Computed values

With DFT (r2SCAN), we obtain for hydrogen interstitial in melt-quenched amorphous InGaZnO4 (270 K/ps) (average of (1 In, 1 Ga, 2 Zn)-coordinated O sites) (remark: a learned potential made the glass; not checked against measurements) an energy relative to the average O site (charge +1) of 0.08 eV.